Task: estimate the RPBE ΔSCF on r²SCAN+rVV10 geometries result for a surface Ir atom (bonded to 9 Ir, and to Mo of the adsorbate; 0.1 Å above the adsorbate-free surface's top heavy atom) beside the adsorbed product of the step MoO2Cl2 → MoOCl2* + O* on uncovered (111) face of iridium (at a coverage of 0.98/nm²) (remark: its lab check passed, but had no case like this; the product may have lower forms).
Answer: Ir 4f7/2 binding energy (referenced to the Fermi level, calibrated to one measured line) 60.78 eV and ΔBE(Ir 4f7/2) vs. the substrate peak -0.03 eV